Computed values

crystal, space group, functional, result
Mg₄ScLa₃, "P4/mmm, No. 123", DFT (r2SCAN), scandium electric field gradient (V_zz) 0.59 ×10²¹ V/m²; EFG asymmetry parameter η at the Sc site 0.00; abs(C_Q) for Sc 3.15 MHz; highest pure quadrupole resonance frequency of scandium 0.675 MHz
Ca4ScSn3, I4/mcm, DFT (r2SCAN), calcium electric field gradient (V_zz) -1.01 ×10²¹ V/m²; EFG asymmetry parameter η at the Ca site 0.76; abs(C_Q) for Ca 0.992 MHz; highest pure quadrupole resonance frequency of calcium 0.199 MHz; scandium electric field gradient (V_zz) -0.68 ×10²¹ V/m²; EFG asymmetry parameter η at the Sc site 0.00
C₁₈H₂₆Lu₂N₂O₂₀, "P1̄, No. 2", r2SCAN+rVV10, N 2p orbital occupancy per atom 3.6; mean energy of the filled nitrogen 2p states measured from the valence band edge -3.52 eV; H 1s orbital occupancy per atom 0.5; mean energy of the filled hydrogen 1s states measured from the valence band edge -5.72 eV; Lu 5d orbital occupancy per atom 1.1; mean energy of the filled lutetium 5d states measured from the valence band edge -3.40 eV
RuTlK₂Br₆, "P1̄, No. 2", r2SCAN+rVV10 shifted to the HSE06 gap, theoretical excess of the optical onset over the energy gap 0.18 eV; lowest photon energy with direct absorption coefficient α_dir ≥ 10 μm⁻¹ 2.87 eV; direct-transition absorption coefficient α(589 nm) 6.8 per μm; ideal solar conversion efficiency of a 0.5 micron thick PV cell without phonon-assisted absorption 16.0 %
HgAg₂I₄, "I4̄, No. 82", r2SCAN+rVV10 shifted to the HSE06 gap, theoretical excess of the optical onset over the energy gap 0.03 eV; lowest photon energy with direct absorption coefficient α_dir ≥ 10 μm⁻¹ 2.95 eV; direct-transition absorption coefficient α(589 nm) 0.00 per μm; ideal solar conversion efficiency of a 0.5 micron thick PV cell without phonon-assisted absorption 17.4 %
Ga₂Zn₄Ba₃, "C2/m, No. 12", DFT (r2SCAN), average QTAIM charge of Ba 1.19 e; average QTAIM charge of Zn -0.49 e; average QTAIM charge of Ga -0.81 e
Ba2CaB18, P4/mmm, DFT (r2SCAN), theoretical bandgap 0.00 eV
Zn2In3Ga4, C2/m, DFT (r2SCAN), shortest Zn–Ga bond length 2.58 Å; shortest Zn–In bond length 2.83 Å; shortest In–Ga bond length 2.90 Å